{"formula": "MoSb2Se", "sg": "#14", "xc": "r2SCAN", "volume per atom [Å3/atom]": 25}